DFT results

| compound | case | method | remark | result |
|---|---|---|---|---|
| Ga dangling bond (backed by two As and one O) with added NH2 near the interface of Al2O3 on Ga-terminated GaAs(001) | 0.7 Å into the GaAs from interface 1, its upper cation-terminated (001) face against Al₂O₃ | HSE06 | one site in one model; the site was built around H, so may be tight; a lower structure may be missing; the passivant also bonds to other atoms; not checked against measurements | binding energy (positive if bound) relative to a free NH2 radical (charge 0 before and after) 3.79 eV; binding energy (positive if bound) relative to a free NH2 radical (Fermi level at the VBM of GaAs) 2.64 eV; binding energy (positive if bound) relative to a free NH2 radical (Fermi level at mid-gap of GaAs) 3.27 eV; binding energy (positive if bound) relative to a free NH2 radical (Fermi level at the CBM of GaAs) 3.66 eV |
| Si dangling bond (backed by two N and one O) with an added NH₂ near the Si₂N₂O/Si(001) interface | 3.4 Å from interface 2 on the amorphous Si₂N₂O side | HSE06 | one site in one model; the site was built around H, so may be tight; a lower structure may be missing; the passivant also bonds to other atoms; not checked against measurements | binding energy (positive if bound) relative to a free NH2 radical (charge 0 before and after) 3.45 eV; binding energy (positive if bound) relative to a free NH2 radical (Fermi level at the VBM of Si) 1.66 eV; binding energy (positive if bound) relative to a free NH2 radical (Fermi level at mid-gap of Si) 2.22 eV; binding energy (positive if bound) relative to a free NH2 radical (Fermi level at the CBM of Si) 2.79 eV |
| Si dangling bond (backed by two C and one N) with added NH2 near the interface of nitrided SiO2 on 4H-SiC(11-20) | 0.7 Å from interface 2, 4H-SiC side | HISS | one site in one model; the site was built around H, so may be tight; a lower structure may be missing; its depth differs with its charge; not checked against measurements | binding energy (positive if bound) relative to a free NH2 radical (charge 0 before and after) 4.37 eV; binding energy (positive if bound) relative to a free NH2 radical (Fermi level at the VBM of 4H-SiC) 2.71 eV; binding energy (positive if bound) relative to a free NH2 radical (Fermi level at mid-gap of 4H-SiC) 4.37 eV; binding energy (positive if bound) relative to a free NH2 radical (Fermi level at the CBM of 4H-SiC) 3.93 eV |
| a Ge dangling bond (backed by three O) with added NH2 near the interface of GeO2 on Ge(001) | 3.6 Å into the amorphous GeO2 from interface 2 | r2SCAN | one site in one model; a nearby site is lower; a lower state of another sort isn't counted; the site was built around H, so may be tight; a lower structure may be missing; not checked against measurements | binding energy (positive if bound) relative to a free NH2 radical (charge 0 before and after) 3.56 eV; binding energy (positive if bound) relative to a free NH2 radical (Fermi level at the VBM of Ge) 3.56 eV; binding energy (positive if bound) relative to a free NH2 radical (Fermi level at mid-gap of Ge) 3.56 eV; binding energy (positive if bound) relative to a free NH2 radical (Fermi level at the CBM of Ge) 3.56 eV |